Computed values

Boltzmann equation in r2SCAN+rVV10 run on Ge2Te3 (P-31m) finished: wave-like tunneling fraction of the lattice thermal conductivity at room temperature from the Boltzmann transport equation with r2SCAN = 6.00 %, mean phonon Γ/ω (r2SCAN+vdW, 300 K) = 2.5 %
DFT (r2SCAN) run on Al2C (#194) finished: mass density = 2.79 g/cc, E_compound − E_competing phases = 99 meV/atom, cohesive energy per atom = 5.01 eV atom⁻¹
r2SCAN+rVV10 run on Y2CTe(10-11) slab (#194) finished: surface energy per unit area = 1.18 J m⁻²
hybrid DFT (HSE06) run on GdTiTaO6 (P312) finished: high-frequency dielectric constant ε_∞ = 4.30, frequency of the lowest-lying optic mode at the zone centre = 6 1/cm, maximum zone-center phonon frequency with LO-TO splitting = 771 1/cm, average frequency ω_avg of the polar lattice vibrations = 59 1/cm, largest principal refractive index = 2.14
r2SCAN, for the best-conducting or the mean polarisation run on CaNiRuB2 (#119) (remark: above a zero of ε1 at 0.37 eV that is too damped to count) finished: lowest plasmon energy for the most conductive or the average polarisation = 7.02 eV
r2SCAN+rVV10 run on AgCuTiTe3 (#12) finished: elastic shear modulus = 23 GPa, modulus of elasticity in tension = 59 GPa
DFT (r2SCAN) run on BaLaO (#129) finished: mass density = 4.14 g/cc, cohesive energy per atom = 4.96 eV atom⁻¹, DOS at the Fermi level = 0.68 per eV per atom
r2SCAN+rVV10 run on 2H-MoSe2 (P63/mmc) finished: elastic shear modulus = 27 GPa, modulus of elasticity in tension = 68 GPa
r2SCANh run on ErBO3 (C2/c) finished: formation enthalpy = -3.46 eV atom⁻¹
r2SCAN+rVV10 run on MgBe2Te3 (Cmc21) finished: computed minimum direct energy gap = 2.94 eV
Boltzmann equation in PET-MAD, on a structure that the potential relaxed and DFT didn't run on Hg2ZnTe3 (#9), temperature: 300 finished: average lattice thermal conductivity at room temperature from the Boltzmann transport equation with a machine-learned potential = 1.07 W m⁻¹ K⁻¹, largest principal value of the lattice thermal conductivity tensor at room temperature (machine learning interatomic potential, phonon BTE) = 1.25 W m⁻¹ K⁻¹, LTC in the most thermally resistive direction at room temperature from the phonon Boltzmann equation with MLIP force constants = 0.81 W m⁻¹ K⁻¹, ratio of maximum to minimum directional lattice thermal conductivity at room temperature from the Boltzmann transport equation with a machine learning interatomic potential = 1.54, mean phonon thermal conductivity κ_ph at room temperature for isotopically pure material (Boltzmann transport, machine-learned force field) = 1.07 W m⁻¹ K⁻¹, average phonon linewidth-to-frequency ratio at room temperature from the Boltzmann transport equation with a machine-learned interatomic potential = 4.49 %
r2SCAN+rVV10 run on ordered Hg0.5Zn0.5Te(102) slab (#122) finished: surface energy per unit area = 0.34 J m⁻²